DFT results

In the lab, the interface of AlN with GaN (wurtzite) shows a valence band offset of 0.6 eV (GaN's edge is the higher, film, GaN grown on AlN, c-plane sapphire substrate, XPS).
Q: What does HSE06+SOC give for the AlN/GaN heterojunction, strained to GaN (0001) (remark: this method failed a lab check: barrier for holes)?
A: The valence band discontinuity ΔE_v (positive if higher in the first layer) is -0.487 eV.

Task: estimate the HSE06+SOC result for the GaAs0.875Sb0.125/Ge heterojunction, strained to GaAs (110).
Answer: valence band discontinuity ΔE_v (positive if higher in the first layer) -0.366 eV, computed band gap of the first layer 1.073 eV and computed band gap of the second layer 0.711 eV

Q: What does HSE06+SOC give for the Ge/In0.25Al0.75As0.375P0.625 heterojunction, strained to Ge (110)?
A: The valence band discontinuity ΔE_v (positive if higher in the first layer) is 1.283 eV, the computed band gap of the first layer is 0.716 eV and the computed band gap of the second layer is 2.006 eV.

Q: What does a dielectric-dependent hybrid+SOC give for KTaO3/NaTa0.25Nb0.75O3 on KTaO3(001)?
A: The valence band discontinuity ΔE_v (positive if higher in the first layer) is -0.212 eV, the computed band gap of the first layer is 3.775 eV and the computed band gap of the second layer is 3.221 eV.

Task: estimate the a dielectric-dependent hybrid+SOC result for Sr0.5Pb0.5Sn0.75Ti0.25O3/Sr0.5Pb0.5SnO3 on Sr0.5Pb0.5SnO3(001).
Answer: valence band discontinuity ΔE_v (positive if higher in the first layer) 0.120 eV, computed band gap of the first layer 3.990 eV and computed band gap of the second layer 3.290 eV

Task: estimate the a dielectric-dependent hybrid+SOC result for the SrHf0.25Ge0.75O3/SrGeO3 heterojunction, strained to SrHf0.25Ge0.75O3 (001).
Answer: valence band discontinuity ΔE_v (positive if higher in the first layer) -0.183 eV, computed band gap of the first layer 4.681 eV and computed band gap of the second layer 2.303 eV

Task: estimate the a dielectric-dependent hybrid+SOC result for the Ba0.5Sr0.5Zr0.5Ge0.5O3/Sr0.5Pb0.5HfO3 heterojunction, strained to Sr0.5Pb0.5HfO3 (001).
Answer: valence band discontinuity ΔE_v (positive if higher in the first layer) -0.971 eV, computed band gap of the first layer 6.021 eV and computed band gap of the second layer 4.271 eV

Task: estimate the a dielectric-dependent hybrid+SOC result for the β-Al0.75Ga1.25O3/β-Ga2O3 heterojunction, strained to β-Al0.5Ga1.5O3 (−201) (remark: this method failed a lab check: barrier for holes).
Answer: valence band discontinuity ΔE_v (positive if higher in the first layer) -0.131 eV